* amorphous In-Ga-Zn-O (In:Ga:Zn = 3:1:2), O atom (bonded to 3 In and 1 Zn at 1.94 to 2.26 Å), defect-free, melt-quenched sample 7: LAK on r²SCAN geometries (remark: such values missed their lab check; a learned potential made the glass) nuclear quadrupole coupling constant C_Q of ¹⁷O -2.14 MHz
* reaction RhF2(g) + e⁻ → RhF(g) + F⁻(g): B2GP-PLYP-D3(BJ)//ωB97X-D3(BJ) (remark: not checked against measurements) 0 K thermochemical threshold energy 1.01 eV
* InGaZnO4 (IGZO) (P2/m), H interstitial defect (H_i), Ga/Zn row ordering, q = +1, point group C1, approximately Cs: r2SCAN bond length r(H–O) in the defect centre 0.970 Å, d(H···O) from the defect H to the closest acceptor it faces 2.103 Å, net μ_spin 0 μB
* TiSi2 (titanium disilicide) (Fddd), freestanding (001) thin film (t = 0.64 nm), 3-atomic-layer slab with an ordered overlayer of 5.1 F atoms per nm² adsorbed on its upper surface, axes chosen so that a < b < c: RPBE on rescaled r²SCAN geometries (remark: functionals differ widely on its moments) largest local magnetic moment on any atom 0.00 μB
* pristine RuAl (110) facet, surface Ru atom (bonded to 6 Al and 4 Ru, and to S of the adsorbate; 0.1 Å above the adsorbate-free surface's top heavy atom; one of 2 alike) beside adsorbed atomic S, θ = 1.00 nm⁻²: RPBE ΔSCF on r²SCAN+rVV10 geometries (remark: its lab check passed, but had no case like this; its calibration, in a metal, may not carry over) Ru 3d5/2 binding energy (referenced to the Fermi level, calibrated to one measured line) 279.00 eV
* monoclinic Hf0.5Zr0.5O2 (P21/c) alloyed with Ti at 3.12% of the metal sites, stress-free, Zr16Hf15TiO64 SQS supercell, one configuration: HSE06 (remark: not checked against measurements) average high-frequency dielectric constant ε∞ 4.44
* clean Pt(111) surface, reaction Hf(NMe2)4 → C8H23HfN4* + H* (by C-H scission; Hf(NMe2)4 = tetrakis(dimethylamido)hafnium) at a full inhibitor layer of butanethiol (bound by BuSH → C4H9S* + ½ H2; 5.4 per nm²), less one molecule per cell,, 1.67 nm² surface unit cell, gas-phase pressure of 10 Pa: transition-state theory on optB88-vdW//r²SCAN+rVV10 (remark: not checked against measurements; an unconfirmed saddle; with estimated vibrations) kB T² d ln k/dT for the reaction from the adsorbed state at 250 °C 1.81 eV, log10[k(250 °C)/s⁻¹] for the adsorbed precursor state reacting -8.2, log10 of the reactive uptake coefficient at 250 °C -17.1
* RuTiGe (Ima2), relaxed using the r2SCAN functional, c the shortest axis and b the longest: PBEsol mean Fermi velocity vF 2.37 ×10⁵ m/s
* unsupported 6-cation-layer HfO2 (010) slab cleaved from the monoclinic P21/c phase, p(1×2) cell, clean slab: r²SCAN+rVV10 (remark: not checked against measurements) avg. cation Bader charge, cation layer no. 1 from surface, avg. of both faces 2.61 e, avg. cation Bader charge, cation layer no. 2 from surface, avg. of both faces 2.64 e, avg. cation Bader charge, cation layer no. 3 from surface, avg. of both faces 2.65 e
* cubic gallium arsenide, Ge substitutional on As (Ge_As): r2SCAN QTAIM charge of the Ge atom with the defect in the 0 charge state -0.39 e, QTAIM charge of the Ge atom with the defect in the -1 charge state -0.43 e
* hydroxylated α-Al2O3(0001) surface (15.3 bridging OH nm⁻²), reaction (O)2Al(OiPr)* + H2O → (O)2Al(OH)* + iPrOH (co-reactant's ligand exchange; following O-H* + AlMe2(OiPr) → O-AlMe(OiPr)* + CH4 and then O-H* + O-AlMe(OiPr)* → (O)2Al(OiPr)* + CH4; the grafted Al is bonded to one Al, two O and one OH of the surface), surface supercell of 1.37 nm²: transition-state theory on r²SCAN+rVV10 (remark: this method missed its lab check on barriers; the products lie above the transition state) log10 r (r in s⁻¹ per free site), from the gas phase at 1 Torr and 100 °C 5.0, log10 r (r in s⁻¹ per free site), from the gas phase at 1 Torr and 200 °C 4.4, log10 r (r in s⁻¹ per free site), from the gas phase at 1 Torr and 300 °C 4.0, log10 r (r in s⁻¹ per free site), from the gas phase at 1 Torr and 400 °C 3.8, log k (base 10, s⁻¹) referenced to the adsorbed state, T = 100 °C 6.0, log k (base 10, s⁻¹) referenced to the adsorbed state, T = 200 °C 7.6
* fully oxygen-covered TiN(111), with the O adatoms extending the N sublattice and a third of them carrying H, C atom (in C6H16N, which has no bond to the surface; bonded to 2 H, N and C; one of 3 alike) of reacted NEt3 (turned into C6H16N (with H from the slab, with no bond to the surface)), θ = 1.08 nm⁻²: r²SCAN ΔSCF on r²SCAN+rVV10 geometries (remark: not checked against measurements; an idealized termination; other products may be lower; the hole is probably overscreened in this small cell; a charge-transfer final state, so the main line may lie higher) core-level C 1s binding-energy shift (relative to C bonded to 2 H, N and C in gaseous NEt3, after adding the adsorbate-free surface's work function) 0.32 eV, final-state (screening) part of the C 1s shift (relative to C bonded to 2 H, N and C in gaseous NEt3, after adding the adsorbate-free surface's work function) -1.46 eV
* gas-phase dissociative electron attachment e⁻ + Ru(PhEt) → Ru⁻ + PhEt, PhEt: ethylbenzene: PBE0-D3(BJ)//ωB97X-D3(BJ) (remark: not checked against measurements; an atom's spin-orbit lowering may be too small) 0 K thermochemical threshold energy 1.02 eV
* one NH3 molecule on free-standing monolayer h-BN with a triangular nine-atom hole (six B and three N) whose 9 rim atoms each carry one H, translocation transition state: HSE06-D3(BJ) on r²SCAN+rVV10 geometries theoretical band gap at Γ for a periodic sheet of 96 atoms 5.22 eV
* one Br solute atom at a substitutional site 2.0 Å under the FM Ni(111) surface: rev-vdW-DF2 (remark: this method missed its lab check on pure metals) substitutional defect formation energy E_f (Br source: gaseous HBr − ½ H2, Ni sink: ferromagnetic solid Ni) 2.70 eV, E_seg (vs. equivalent site 4.0 Å deep, negative when this site is preferred) 0.04 eV
* free pair of neutral silicon and iron atoms, lowest-energy state found, with respect to the isolated atoms: scalar-relativistic MP2 (remark: not checked against measurements) E_int at R = 0.5 Å 736.7 eV, E_int at R = 0.6 Å 426.9 eV, E_int at R = 0.7 Å 259.9 eV, E_int at R = 0.8 Å 154.7 eV, E_int at R = 0.9 Å 90.55 eV, E_int at R = 1 Å 53.08 eV
* the gas-phase ion-pair formation e⁻ + Pt(OAc) → Pt⁺ + OAc⁻ + e⁻: r²SCAN-D4//ωB97X-D3(BJ) (remark: not checked against measurements; includes a large, rough spin-orbit shift) 0 K thermochemical threshold energy 9.23 eV
* amorphous In-Ga-Zn-O (In:Ga:Zn = 2:3:1), In atom (bonded to 6 O at 2.10 to 2.49 Å), defect-free, melt-quenched sample 1: HSE06 on r²SCAN geometries (remark: such values missed their lab check, which had only other elements; a learned potential made the glass) ¹¹⁵In quadrupole coupling C_Q (eQV_zz/h) -191 MHz
* β-Si3N4(0001) with 6.0 Cl and 6.0 NH per nm², etch step (*N)2(*NH)SiCl + HF(g) + NH3(g) → (*N)2(*NH)SiF + HCl(g) + NH3(g) (HF replacing Cl, with NH3 as the proton's relay), 1.50 nm² cell: r²SCAN+rVV10 (remark: one edge is a state of the slab's back) vacuum-aligned HOMO level of the starting slab -6.42 eV, lowest unoccupied orbital energy of the initial slab on the absolute vacuum scale -1.85 eV, position of the slab's highest occupied electronic level after the step and loss of any gaseous product (vacuum level set to zero) -6.41 eV, lowest unoccupied energy level of the slab relative to vacuum after the reaction step and removal of any gaseous product -1.82 eV
* wurtzite Al0.67Sc0.33N doped with 16.7% La on the cation sites, unstressed, one Al24Sc16La8N48 SQS, uniform polarity inversion across the flat-layer hexagonal state: LDA (remark: not checked against measurements) activation barrier for ferroelectric switching 112.9 meV per formula unit, energy difference between the reversed and initial states at fixed dopant positions 2.5 meV per formula unit, switched charge density along c divided by two (Ps) 95.2 μC cm⁻²
* reaction CO* → C* + O* on Rh(111) precovered with 4.0 CHC per nm², A = 1.01 nm²: r²SCAN+rVV10//rev-vdW-DF2 (remark: the same calculation in rev-vdW-DF2 missed its lab check on clean surfaces' barriers; the barrier may be too high, as the path starts above the reactants' lowest state; the surface itself rearranges; the layer rearranges into a higher form than its reference, and a lower one may exist; the slab's lower magnetic state isn't used) apparent activation barrier, referenced to the gas-phase reactant 1.23 eV, change in transition-state energy from the clean surface, with both energies relative to the gas 0.70 eV
* C6H6_ad + O_ad → cyclo[CCHCHCHCHCH]_ad + OH_ad on Ru(0001): optB88-vdW//rev-vdW-DF2 (remark: not checked against measurements) reaction energy at infinite separation of the adsorbed species 1.05 eV
* aqueous cleavage of the Ti-N bond of Ti(OOH)(OH)2-NHTi(OH)3 (a cluster model of titanium nitride in peroxide) by HCl, pathway with the new ligand coordinating to the metal first, 3 additional explicit waters, preformed etchant complex at 1 mol/L: ωB97M-V/SMD//B3LYP-D4 (remark: this method missed its lab check; includes the metal's uptake of water; the metal may hold too few waters; forms with a further bridge, which can be much lower, were left out) E_elec(RC) rel. to isolated reactants -80.2 kJ mol⁻¹, Eel(TS1, Ti-Cl formation) − Eel(separated reactants) -67.7 kJ mol⁻¹, electronic energy change from separated reactants to the intermediate in which the metal has gained a ligand other than water and the bond is still intact -100.1 kJ mol⁻¹, relative electronic energy of TS2 (Ti-N scission, separated reactants as zero) -54.9 kJ mol⁻¹, relative electronic energy of the product complex (separated reactants set to zero) -121.3 kJ mol⁻¹
* free pair of neutral tin and antimony atoms, lowest-energy state found, with respect to the isolated atoms: scalar-relativistic LDA (remark: not checked against measurements) E_int at R = 0.35 Å 9369.4 eV, E_int at R = 0.4 Å 6531.8 eV, E_int at R = 0.45 Å 4746.3 eV, E_int at R = 0.5 Å 3524.1 eV, E_int at R = 0.6 Å 1996.2 eV, E_int at R = 0.7 Å 1161.6 eV